Calculated properties

With r²SCAN + T-matrix and Boltzmann transport, we obtain for Gd on Si's site in 4H-SiC (P63mc) (4H polytype, quasi-cubic (k) Si site, charge -1, no free-carrier scattering, 1e20 defects/cm³, averaged over directions) (remark: this method missed its lab check on dopants that give free carriers; the defect's scattering is probably a little low) a κL reduction at 300 K of 69 % and a defect-induced thermal resistivity at 300 K of 5.2 m K/kW.